Simulation summary

[LAK] NiAs-type nickel monoantimonide: D(E) averaged from about 0.2 eV below to about 0.2 eV above EF = 0.441 states/eV per atom
[r2SCAN meta-GGA] C₅Si₄Ta (P3m1, trigonal), (0001) plane strained biaxially by -0.75%: D(E) averaged from about 0.2 eV below to about 0.2 eV above EF = 0.266 states/eV per atom, ΔE vs. the undeformed cell = 2.269 meV/atom, mean in-plane normal stress in the tension-positive convention = -4.184 GPa
[DFT-LDA] Ni₃PdSn₄ (Pm, monoclinic): D(E) averaged from about 0.2 eV below to about 0.2 eV above EF = 0.294 states/eV per atom
[DFT (PBE)] Hg3Sb (Pmmm): D(E) averaged from about 0.2 eV below to about 0.2 eV above EF = 0.426 states/eV per atom, mean magnitude of the group velocity on the Fermi surface = 9.108 10⁵ m/s
[DFT (PBEsol)] MoO₆Re (P4/mmm, tetragonal), +2.4% (001) biaxial strain, out-of-plane dimension fixed: D(E) averaged from about 0.2 eV below to about 0.2 eV above EF = 0.168 states/eV per atom, mean in-plane normal stress in the tension-positive convention = 13.91 GPa
[DFT (PBE)] Ag₂AlLi (P4/mmm, tetragonal): D(E) averaged from about 0.2 eV below to about 0.2 eV above EF = 0.254 states/eV per atom, mean magnitude of the group velocity on the Fermi surface = 12.13 10⁵ m/s
[PW91] half-Heusler CuMgSn: D(E) averaged from about 0.2 eV below to about 0.2 eV above EF = 0.352 states/eV per atom, mean magnitude of the group velocity on the Fermi surface = 9.725 10⁵ m/s
[optB88-vdW] Se₆Sn₂W (C2/m, monoclinic): D(E) averaged from about 0.2 eV below to about 0.2 eV above EF = 0.497 states/eV per atom
[rev-vdW-DF2] TiW (P2₁/m, monoclinic): D(E) averaged from about 0.2 eV below to about 0.2 eV above EF = 1.210 states/eV per atom, mean magnitude of the group velocity on the Fermi surface = 3.315 10⁵ m/s
[PBE+D3(BJ)] BIn₂Sb₃ (Imm2, orthorhombic), under uniaxial strain of +1.2% in the [001] direction: D(E) averaged from about 0.2 eV below to about 0.2 eV above EF = 0.084 states/eV per atom, ΔE vs. the undeformed cell = 0.778 meV/atom, uniaxial normal stress (compression negative) = 0.692 GPa
[revPBE] B2 ruthenium monoaluminide (Pm-3m, cubic), (001) plane strained biaxially by -2%: D(E) averaged from about 0.2 eV below to about 0.2 eV above EF = 0.761 states/eV per atom, mean magnitude of the group velocity on the Fermi surface = 5.676 10⁵ m/s
[DFT-LDA] AgAl₄PtRu₂ (R-3m, rhombohedral): D(E) averaged from about 0.2 eV below to about 0.2 eV above EF = 0.566 states/eV per atom